DFT results

formula; space group; case; theory; remark; result
low-density amorphous InGaZnO₄ (5.53 g/cm³); -; Ga atom (bonded to 5 O at 1.85 to 2.14 Å), quenched structure 3, no defects; HSE06 on r2SCAN geometries; "such values missed their lab check; a learned potential made the glass"; C_Q(⁷¹Ga) 11.0 MHz
a free-standing (001) film of 6 cation layers cut from monoclinic (P21/c) Hf0.5Zr0.5O2; -; Hf and Zr in alternate planes, at -1.5% biaxial strain, bare; r2SCAN+rVV10; not checked against measurements; "average bond distance in metal layer 1 counting from the face with the higher vacuum energy 2.050 angstrom; average bond distance in metal layer 2 counting from the face with the higher vacuum energy 2.110 angstrom; average bond distance in metal layer 3 counting from the face with the higher vacuum energy 2.116 angstrom; average bond distance in metal layer 4 counting from the face with the higher vacuum energy 2.116 angstrom; average bond distance in metal layer 5 counting from the face with the higher vacuum energy 2.108 angstrom; average bond distance in metal layer 6 counting from the face with the higher vacuum energy 2.051 angstrom"
two-atom system of uncharged Si and V in free space; -; most stable electronic state found, E = 0 for the dissociated atoms; scalar-relativistic Hartree-Fock; not checked against measurements; "interaction energy ΔE_int at 1.6 Å 6.167 eV; interaction energy ΔE_int at 1.8 Å 2.681 eV; interaction energy ΔE_int at 2 Å 0.917 eV"
amorphous multicomponent oxide with In, Ga and Zn cations in a mole ratio of 1:1:2; -; "O atom (bonded to 1 Ga and 2 Zn; 3.03 Å from the defect) at interstitial H (charge +1; as a hydroxyl; nearest metals Zn at 2.4 Å, Zn at 2.6 Å, Zn at 2.9 Å, In at 2.9 Å and In at 3.4 Å)"; HSE06 on r2SCAN geometries; "such values missed their lab check; a learned potential made the glass"; ¹⁷O C_Q 5.02 MHz
the gas-phase reaction Ti(NMe2)2 → Ti(NMe2) + NMe2; -; -; CCSD(T)//PBE0-D3(BJ); "not checked against measurements; the program warned about an electronic state"; bond-breaking enthalpy at 298 K 366.3 kJ/mol
B1 tantalum(IV) carbide; -; r²SCAN geometry; r2SCAN + Boltzmann transport with a constant relaxation time; this method missed its lab check on Hall coefficients for a constant mean free path; low-field Hall coefficient R0 at T = 295 K -1.03 ×10⁻¹⁰ m³/C
sapphire (aluminum(III) oxide); -; tantalum at the aluminum position, direction-averaged, q = +2, n_def = 1e20 cm⁻³, carrier-phonon scattering not included; HSE06 (partly with r2SCAN force constants) + T-matrix and Boltzmann transport; "the same calculation in r2SCAN missed its lab check on dopants that give free carriers; the defect's scattering is probably a little low; may not be converged in the phonon mesh"; "kL (T = 200 K) 36.3 W/mK; kL (T = 400 K) 18.7 W/mK; kL (T = 600 K) 13.2 W/mK"
amorphous multicomponent oxide with In, Ga and Zn cations in a mole ratio of 4:2:3; -; "O atom (bonded to 2 In and 1 Zn; 3.32 Å from the defect) at an O vacancy (charge +2; the missing O was bonded to 4 In; nearest metals In at 2.3 Å, In at 2.3 Å, In at 2.6 Å, In at 2.6 Å and In at 3.3 Å)"; r2SCAN; "not checked against measurements; a learned potential made the glass; without the cell's charged background, about 0.2 eV higher per unit of positive charge; with the core hole its sign may differ"; "O 1s XPS binding energy shift (initial-state approximation) referenced to the mean of all O sites in the defect-free film -0.29 eV; ΔEB(O 1s, initial state) with respect to the same site in the defect-free cell 0.21 eV"
adsorbate-free Cu(111); -; "C atom (bonded to 3 H and C; one of 2 alike) of intact adsorbed iPrOH, areal coverage of 1.14 per square nanometer"; r2SCAN ΔSCF on r2SCAN+rVV10 geometries; the hole is probably overscreened in this small cell; EB(C 1s) (EF = 0, calibrated to one experimental line) 284.87 eV
hydroxylated monoclinic HfO₂(1̄11) surface (2.3 terminal OH/nm², 2.3 bridging OH/nm²); -; "N atom (in C12H30HfN3; bonded to 2 C and Hf, and to Hf of the surface; one of 2 alike) of the adsorbed product of the step O-H* + Hf(NEt2)4 → O-Hf(NEt2)3* + HNEt2, areal coverage of 0.76 per square nanometer"; PBEsol ΔSCF on r2SCAN+rVV10 geometries; "not checked against measurements; the product may have lower forms"; core-level N 1s binding-energy shift (relative to N bonded to 2 C and Hf in gaseous Hf(NEt2)4) 0.36 eV
gaseous GeOI; -; name: iodooxogermanium; binary-encounter-Bethe (BEB) theory on Hartree-Fock orbitals with an ωB97M-V threshold; "not checked against measurements; its ionization threshold is unsure"; "Maxwellian electron-impact ionization rate coefficient at Te = 2 eV 3.9e-16 m³/s; Maxwellian electron-impact ionization rate coefficient at Te = 3 eV 3e-15 m³/s; Maxwellian electron-impact ionization rate coefficient at Te = 5 eV 1.7e-14 m³/s; Maxwellian electron-impact ionization rate coefficient at Te = 10 eV 7.8e-14 m³/s"
ligand-dissociation step Ni(cyclo[CCHCHCHCH])(NO)* ⟶ Ni(NO)* + cyclo[CCHCHCHCH]* at the Ni(111) surface; -; -; harmonic transition-state theory on RPBE//rev-vdW-DF2; "a ligand is bound by another atom than usual; close to its periodic image, so may depend on the cell's size"; "log10(k1/s⁻¹), forward step, T = 200 °C 0.5; log10(k1/s⁻¹), forward step, T = 300 °C 2.6; log10(k1/s⁻¹), forward step, T = 400 °C 4.1; log10 of the reverse rate constant in s⁻¹ at 300 °C, per site at unit coverages 10.5"
reaction Pt(Cp)* + H* → Pt* + CpH* on Si-terminated PtSi(011) (axes b < a < c); -; -; rev-vdW-DF2; this method puts whole depositions too far uphill; surface reaction energy ΔE, each adsorbate in its own cell 0.10 eV
(2×2)-O/Ru(0001) (0.25 ML, hcp hollow); -; "surface Ru atom (bonded to H and 9 Ru; 1.2 Å below the adsorbate-free surface's top heavy atom) beside the adsorbed product of the step ZnEt2 → ZnEt* + Et*, areal coverage of 0.99 per square nanometer"; RPBE ΔSCF on r2SCAN+rVV10 geometries; "its lab check passed, but had no case like this; the product may have lower forms"; "EB(Ru 3d5/2) (EF = 0, calibrated to one experimental line) 279.57 eV; Ru 3d5/2 binding energy shift relative to the substrate peak -0.43 eV"
clean tungsten (110) surface; -; "reaction AlCl3 → AlCl2* + Cl* at a full inhibitor layer of butanethiol (bound by BuSH → C4H9* + S* + ½ H2; 2.7 per nm²), less one molecule per cell,, 1.48 nm² surface unit cell"; optB88-vdW//r2SCAN+rVV10; "not checked against measurements; other bonds change too"; E(adsorbed products) − E(separated reactants) -2.58 eV
zinc-blende AlP; F-43m; O on P's site, charge -1, O relaxed off the site, no free-carrier scattering, 1e20 defects/cm³; HSE06 (partly with r2SCAN force constants) + T-matrix and Boltzmann transport; "the same calculation in r2SCAN missed its lab check on dopants that give free carriers; the defect's scattering is probably a little low"; "kL (T = 200 K) 68.2 W/mK; kL (T = 400 K) 38.6 W/mK; kL (T = 600 K) 28.0 W/mK"